{"compound": "monoclinic Y7O6F9", "space_group": "Pc", "method": "r2SCAN", "ρ_calc [g cm⁻³]": 5.08, "energy above the convex hull of competing phases [meV/atom]": 12, "cohesive energy [eV atom⁻¹]": 6.68}
{"compound": "cubic Si3As4O12", "space_group": "I-43d", "method": "r2SCAN+rVV10", "ρ_calc [g cm⁻³]": 3.66, "cohesive energy [eV atom⁻¹]": 5.27}
{"compound": "monoclinic Ti5N6", "space_group": "C2/m", "method": "r2SCAN", "ρ_calc [g cm⁻³]": 4.86, "energy above the convex hull of competing phases [meV/atom]": 16, "cohesive energy [eV atom⁻¹]": 6.53, "Fermi-level density of states [per eV per atom]": 0.29}
{"compound": "rhombohedral LiAgS", "space_group": "R-3m", "method": "r2SCAN+D4", "ρ_calc [g cm⁻³]": 4.70, "energy above the convex hull of competing phases [meV/atom]": 32}
{"compound": "orthorhombic Ca2PbS3", "space_group": "Cmcm", "method": "r2SCAN+rVV10", "ρ_calc [g cm⁻³]": 4.40, "energy above the convex hull of competing phases [meV/atom]": 18, "cohesive energy [eV atom⁻¹]": 4.66}
{"compound": "triclinic TlCu3In6SiTe13", "space_group": "P1", "method": "r2SCAN", "ρ_calc [g cm⁻³]": 5.67, "energy above the convex hull of competing phases [meV/atom]": 28, "cohesive energy [eV atom⁻¹]": 2.95}
{"compound": "Rb2Mo2O7", "space_group": "P-3m1", "method": "r2SCAN", "ρ_calc [g cm⁻³]": 3.00, "energy above the convex hull of competing phases [meV/atom]": 69, "cohesive energy [eV atom⁻¹]": 5.14}
{"compound": "orthorhombic Ga2Al3Ge10P5", "space_group": "Pmm2", "method": "r2SCAN", "ρ_calc [g cm⁻³]": 4.23, "energy above the convex hull of competing phases [meV/atom]": 27, "cohesive energy [eV atom⁻¹]": 3.91}